First-principles data

A neutral C-on-Au antisite in KAuC2 (P4/mmm) (32-atom cell) was studied in HSE (remark: doubtful: the run may have ended in a false, metastable or unconverged electronic or spin state), where its calculated width of the largest electronic gap close to E$_{F}$ equals 0.874 eV and its calculated energy of the lowest unoccupied state relative to the highest occupied state equals 0.000 eV.

CaPtAuAl$_{2}$ (P4/nmm) was studied in GGA-PBEsol, where its lowest Γ-point phonon frequency excluding acoustic modes (imaginary reported as negative) equals 46.80 cm-1.

Within HSE, Na2UF6 (P321) is found to have a calculated energy of the lowest unoccupied state relative to the highest occupied state of 3.492 eV and a largest local magnetic moment (spin contribution) of 1.965 μB.

Y$_{4}$ScAu$_{5}$ (P4/mmm) was studied in SevenNet-l3i5 (machine-learned potential), where its volume per atom equals 22.8 Å^3/atom.

ordered TaTe$_{4}$I$_{0.5}$Cl$_{0.5}$ (P1) was studied in LDA (remark: doubtful: it includes the strain energy of another functional's geometry), where its heat of formation equals -0.35 eV atom⁻¹.

The (11$\bar{2}$0) face of RuCoPbO$_{6}$ (P312) (10.1 Å film) was studied in r²SCAN (remark: doubtful), where its γ$_{surf}$ equals 0.79 J/m².

Within GGA-PBEsol, Mg$_\text{Nb}$ (11-fold site) in Nb$_{5}$Si$_{3}$ (Fmmm) (1 in 20) (remark: doubtful) is found to have a ΔE$_{sub}$ of 1.68 eV.

The (100) surface of CdSn4Se5 (I4/m) (18.6 Å film) was studied in HSE, where its E$_{vac}$ − E$_{CBM}$ equals 3.54 eV.

Ti$_\text{Zr}$ in Zr$_{2}$IrCo (P4/mmm) (1 in 16) was studied in HSE (remark: not the ground state), where its ΔE$_{sub}$ equals 0.18 eV.

Ta$_{4}$CrCo$_{7}$ (Cm) (close pair) was studied in HSE (remark: doubtful: it includes the strain energy of another functional's geometry), where its pair association energy (negative favors association) equals 10.36 eV.

Ti$_{2}$PtSi$_{2}$ (P4/mbm) was studied in HSE, where its calculated electronic band gap equals 0.00 eV.

Within HSE, the (110) face of NiAgAl$_{2}$ (P4/mmm) (10.2 Å film) (remark: doubtful) is found to have an average DOS within approximately ±0.2 eV of the Fermi level of 0.258 states/eV per atom.